At the HSE06-D3(BJ)//r2SCAN+rVV10 level, a neutral As atom on N's site in H-covered AlN(000-1) surface (H on three top atoms in four, 1.00 nm² cell) (remark: includes a rearrangement of the surface; its k-points omit Γ, so the gap may be too wide) shows a calculated gap of the thin slab with its surface states (with As in the third atomic layer) of 3.37 eV, a highest occupied level of the slab (with As in the third atomic layer, relative to vacuum) of -4.16 eV, a lowest unoccupied level of the slab (with As in the third atomic layer, relative to vacuum) of -0.79 eV, a calculated gap of the thin slab with its surface states (with As in the fifth atomic layer) of 2.97 eV, a highest occupied level of the slab (with As in the fifth atomic layer, relative to vacuum) of -3.70 eV and a lowest unoccupied level of the slab (with As in the fifth atomic layer, relative to vacuum) of -0.72 eV.
At the RPBE//rev-vdW-DF2 level, the reaction SiFN(CH3)2* → SiN(CH3)2* + F* on Si-terminated Mo5Si3(110) (remark: not checked against measurements) shows a reaction energy (each species adsorbed separately) of 0.11 eV.
According to r2SCAN+rVV10, a surface O atom (bonded to 2 Hf, and to Ta of the adsorbate; 0.1 Å above the adsorbate-free surface's top heavy atom) beside intact adsorbed TaCl5 on bare (-111) surface of monoclinic HfO2 (coverage 0.76 per nm²) has a shortest bond length O-Hf of 2.14 Å, a longest bond length O-Hf of 2.26 Å and a bond length O-Ta (to the adsorbate) of 1.88 Å.
According to ωB97M-V/SMD//B3LYP-D4 with no outer waters, the aqueous conversion of [TiO(C9H7NO)(H2O)4]²⁺ (distorted octahedral, singlet, ligand bound by 1 phenolic O, protonated at ring N) to [Ti(C9H7NO)(OH)2(H2O)3]²⁺ (octahedral, singlet, ligand bound by 1 phenolic O, protonated at ring N) (balanced by liquid water; ligand, in any protonation state: 8-hydroxyquinolinate) (remark: not checked against measurements) has a standard Gibbs energy change at 25 °C of -11.4 kJ/mol.
At the PBEsol level, the band of the bend of GeH bonded to three Ge (2 modes per cell) at the reacting site after the step PH3(g) → PH2* + H* (at the two atoms of one dimer (bare Ge and bare Ge)) on adsorbate-free Ge(001)-(2x1) (2.6 nm² cell) (remark: the product may have lower forms) shows a harmonic wavenumber (intensity-weighted mean) of 530 cm-1.
According to PBEsol on HSE06 geometries, the Si_Hf-Si_Hf associate in hafnon (HfO4Si) (charge +1, spin 1/2, about C1 symmetry, nucleus: Si with 4 O at 1.60 to 1.71 Å, part of the defect, 7.07 Å from the atom with the most spin) (remark: the isotropic part lacks core polarization) has an isotropic ²⁹Si hyperfine coupling a of 0.03 MHz and an axial ²⁹Si hyperfine coupling b (A∥ = a + 2b) of -0.04 MHz.
According to HSE06 on r2SCAN geometries, an O atom (bonded to 3 In and 1 Ga; 3.94 Å from the defect) at interstitial H (charge -1; as H on metal; nearest metals In at 1.8 Å, In at 2.0 Å, Ga at 3.2 Å, Zn at 3.3 Å and Ga at 3.5 Å) in amorphous phase of In-Ga-Zn-O with 3:1:1 cation stoichiometry (remark: such values missed their lab check; a learned potential made the glass; usually not the lowest form at this charge) has a quadrupole coupling C_Q of ¹⁷O of -3.45 MHz.
At the HSE06 level, Au on Si's site near the interface of pseudomorphic Si0.75Ge0.25 on Si(001) (2.0 Å into the Si from interface 1, at a site bonded to 4 Si) (remark: one site in one model) shows a transition level above valence band of Si (0/-1) of 0.63 eV and a transition level below conduction band of Si (0/-1) of 0.50 eV.